Formula & System & Method & Remark & E$_{pen}$ through the adlayer (relative to the gas phase) [eV] \\
\hline
H$_2$ adsorbate on the NiAl(110) slab with mixed Al–Ni termination and a pre-existing Cl adlayer of 8.5 atoms/nm² & lateral cell area: 0.94 nm² & r2SCAN+rVV10//rev-vdW-DF2 & a rough estimate, and no saddle & 0.79 \\
MoF$_5$ adsorbed on F-precovered Mo(110) with 7.1 F atoms per nm² & lateral cell area: 1.12 nm² & optB88-vdW//rev-vdW-DF2 & a rough estimate, and no saddle; the path's top lies elsewhere & 0.03 \\
H2 adsorbed on Ru(0001) precovered with 2.9 tmm per nm² & 1.02 nm² cell, tmm: trimethylenemethane & r2SCAN+rVV10//rev-vdW-DF2 & a rough estimate, and no saddle & 0.14 \\